## CsKH2F4 in I422, under biaxial strain of +2.4% in the (001) plane, other dimensions fixed
PBEsol results
computed energy band gap: 6.45 eV

## In5GaP6 in Cm, lattice parameters set to In5GaAs6 values
PBE results
average nearest-neighbour interatomic distance: 2.595 angstrom
average P-site bond length (4 nearest neighbors): 2.648 angstrom

## B4N3P in Cm
GFN1-xTB (tight binding) results
remark: without LO-TO splitting
highest phonon wavenumber at q = 0 (without LO–TO splitting): 1053 cm^-1

## H2TeO3 in P1
r2SCAN results
CBM effective mass: 0.86 m_e